DFT results

Q: What does DFT (r2SCAN) give for Mn8Si2B3 (#59)?
A: The nearest-neighbour B–B distance is 1.78 angstrom, the nearest-neighbour bond length d(Mn–B) is 2.06 angstrom and the nearest-neighbour bond length d(Mn–Si) is 2.43 angstrom.

Task: estimate the DFT (r2SCAN) result for Rb3AgF8 (#186).
Answer: nearest-neighbour bond length d(Ag–F) 1.93 angstrom and nearest-neighbour bond length d(Rb–F) 2.60 angstrom

Q: What does DFT (r2SCAN) give for Mo2NiPt (#59)?
A: The nearest-neighbour Mo–Mo distance is 2.66 angstrom and the nearest-neighbour bond length d(Ni–Pt) is 2.66 angstrom.

Task: estimate the DFT (r2SCAN) result for ScMgPt4Si2 (Amm2).
Answer: nearest-neighbour bond length d(Pt–Si) 2.43 angstrom, nearest-neighbour bond length d(Mg–Si) 2.77 angstrom and nearest-neighbour bond length d(Sc–Si) 2.82 angstrom

Task: estimate the DFT (r2SCAN) result for YMg6Al (#38).
Answer: nearest-neighbour Mg–Mg distance 3.07 angstrom, nearest-neighbour bond length d(Mg–Al) 3.11 angstrom and nearest-neighbour bond length d(Y–Al) 3.12 angstrom

Q: What does r²SCAN+U give for Fr2RbPuCl6 (#225)?
A: The nearest-neighbour bond length d(Pu–Cl) is 2.71 angstrom, the nearest-neighbour bond length d(Rb–Cl) is 3.10 angstrom and the nearest-neighbour bond length d(Fr–Cl) is 4.12 angstrom.

Q: What does r²SCAN+rVV10 give for La4Bi2SbP (#10)?
A: The nearest-neighbour bond length d(La–P) is 3.12 angstrom, the nearest-neighbour bond length d(La–Sb) is 3.21 angstrom and the nearest-neighbour bond length d(La–Bi) is 3.25 angstrom.

Task: estimate the DFT (r2SCAN) result for NiRu2 (#63).
Answer: nearest-neighbour bond length d(Ni–Ru) 2.55 angstrom

Task: estimate the r²SCAN+rVV10 result for InW3Te3 (#176).
Answer: nearest-neighbour W–W distance 2.65 angstrom, nearest-neighbour bond length d(W–Te) 2.86 angstrom and nearest-neighbour bond length d(In–Te) 3.53 angstrom

Q: What does r²SCAN+U give for MnOF (#92)?
A: The nearest-neighbour bond length d(Mn–O) is 1.91 angstrom and the nearest-neighbour bond length d(Mn–F) is 1.95 angstrom.

Task: estimate the r²SCAN+U+rVV10 result for K2MnVBr6 (#14).
Answer: nearest-neighbour bond length d(V–Br) 2.66 angstrom, nearest-neighbour bond length d(Mn–Br) 2.68 angstrom and nearest-neighbour bond length d(K–Br) 3.23 angstrom

Task: estimate the DFT (r2SCAN) result for Li3La3PbSn2 (#189).
Answer: nearest-neighbour bond length d(Li–Pb) 3.00 angstrom, nearest-neighbour bond length d(Li–Sn) 3.05 angstrom and nearest-neighbour bond length d(La–Pb) 3.32 angstrom

Q: What does r²SCAN+rVV10 give for Hf3Po2 (#139)?
A: The nearest-neighbour bond length d(Hf–Po) is 3.03 angstrom and the nearest-neighbour Hf–Hf distance is 3.11 angstrom.

Task: estimate the r²SCAN+rVV10 result for Ba5In4Po4S7 (#44).
Answer: nearest-neighbour bond length d(In–S) 2.44 angstrom, nearest-neighbour bond length d(In–Po) 2.87 angstrom and nearest-neighbour bond length d(Ba–S) 3.13 angstrom

Q: What does DFT (r2SCAN) give for Ba2CuAu (#26)?
A: The nearest-neighbour bond length d(Cu–Au) is 2.73 angstrom, the nearest-neighbour bond length d(Ba–Cu) is 3.30 angstrom and the nearest-neighbour bond length d(Ba–Au) is 3.35 angstrom.

Task: estimate the DFT (r2SCAN) result for Pd14AlSn (#123).
Answer: nearest-neighbour bond length d(Pd–Al) 2.71 angstrom, nearest-neighbour Pd–Pd distance 2.73 angstrom and nearest-neighbour bond length d(Pd–Sn) 2.75 angstrom